Simulation summary

At the GGA-PBE level, hexagonal Ni2Ge [P63/mmc, no. 194] shows an average DOS within approximately ±0.2 eV of the Fermi level of 0.631 states/eV per atom. At the r2SCAN+rVV10 level, SiSn [Ama2] shows an average DOS within approximately ±0.2 eV of the Fermi level of 0.061 states/eV per atom. At the GGA-PBE level, the (0001) face of hexagonal TaGe2 [P6222, no. 180] (9.0 Å thick film) shows an average DOS within approximately ±0.2 eV of the Fermi level of 0.794 states/eV per atom. According to GGA-PBE, a (111) thin film of Mg3Sc (approximately 8 Å thick) has an average DOS within approximately ±0.2 eV of the Fermi level of 1.000 states/eV per atom. At the GGA-PBEsol level, a (100) thin film of Li2VAlO4 (roughly 10 angstroms thick, using the ordered phase's crystallographic axes, outermost vanadium atoms replaced by chromium) shows an average DOS within approximately ±0.2 eV of the Fermi level of 0.283 states/eV per atom, an electron spin polarization in an energy window around EF of 100 % and a highest spin magnetic moment among all atomic sites of 2.547 μB. At the r²SCAN level, the (0001) surface of hcp Ag [P63/mmc] (9.6 Å film) shows an average DOS within approximately ±0.2 eV of the Fermi level of 0.292 states/eV per atom. At the r²SCAN level, the (11-20) face of rhombohedral CaGeSi [R3m, no. 160] (7.8 Å thick film) shows an average DOS within approximately ±0.2 eV of the Fermi level of 0.320 states/eV per atom. According to GGA-PBE, the (11-20) face of rhombohedral IrCoSi4 [R-3m, no. 166] (3.9 Å thick film) has an average DOS within approximately ±0.2 eV of the Fermi level of 0.474 states/eV per atom. At the r²SCAN level, the (10-10) surface of TiNiGa [P-62m] (17.4 Å film) shows an average DOS within approximately ±0.2 eV of the Fermi level of 0.667 states/eV per atom. According to WC, the (010) face of monoclinic TiVCo2Si2 [P21/m, no. 11] (3.6 Å thick film) has an average DOS within approximately ±0.2 eV of the Fermi level of 0.911 states/eV per atom. According to PBE+D3(BJ), a nanosheet of tetragonal SnCuO2 [P4mm, no. 99] (2-layer slab) (remark: doubtful) has an average DOS within approximately ±0.2 eV of the Fermi level of 0.307 states/eV per atom. According to r²SCAN, the (001) surface of orthorhombic TiNiSi [Pnma] (10.4 Å film) has an average DOS within approximately ±0.2 eV of the Fermi level of 0.732 states/eV per atom.